Simulation summary

| Crystal | Case | Method | Remark | Result |
|---|---|---|---|---|
| amorphous indium gallium oxide with an atomic In:Ga ratio of 1:1 | O atom (bonded to 3 Ga; 3.75 Å from the defect) at interstitial H (charge -1; as a hydroxyl; nearest metals Ga at 2.3 Å, In at 2.6 Å, In at 2.7 Å, Ga at 2.7 Å and Ga at 2.7 Å) | r2SCAN | not checked against measurements; a learned potential made the glass; metals trap two of the electrons, and in HSE06 such forms are almost never as stable as charge +1; includes a lasting rearrangement of the glass; without the cell's charged background, about 0.2 eV higher per unit of positive charge; with the core hole its sign may differ | initial-state ΔBE(O 1s) vs. the O mean in the defect-free film -0.16 eV; O 1s binding energy shift in the initial-state approximation, relative to the same atom without the defect 0.03 eV |
| AlAs (aluminium arsenide) | H–vacancy complex (H_i–V_As), charge state 0, C_2v symmetry | RPBE at r²SCAN's lattice | the cell may be too small; may depend on the cell's size and k-points | interatomic distance d_H–Al from the defect H, averaged over 2 adjacent Al atoms 1.821 angstrom |
| pristine α-Al2O3(0001) | Si atom (in Cl2Si; bonded to 2 Cl, and to 3 O of the surface) of the adsorbed product of the step SiCl3* → SiCl2* + Cl* (earlier: Si2Cl6 dissociates at its bond to SiCl3; SiCl3 = trichlorosilyl), surface coverage 0.73 nm⁻² | r²SCAN ΔSCF on r²SCAN+rVV10 geometries | not checked against measurements; the product may have lower forms; less sure, as electrons probably drifted into a level that the hole pulls down | Si 2p3/2 core-level shift (CLS) from the line of Si with bonds to 3 Cl and to Si in gas-phase Si2Cl6 -0.28 eV; Si 2p3/2 final-state shift vs. Si with 3 Cl and one Si as nearest neighbors in Si2Cl6 vapor -0.81 eV |
| a single Os adatom on W(110) | - | transition-state theory on r²SCAN+rVV10 | this method missed its lab check on barriers | single-path hopping rate in the most favorable direction at 25 °C 2.6e-06 s⁻¹; single-path hopping rate in the most favorable direction at 100 °C 0.0093 s⁻¹; single-path hopping rate in the most favorable direction at 250 °C 110 s⁻¹; single-path hopping rate in the most favorable direction at 400 °C 19000 s⁻¹ |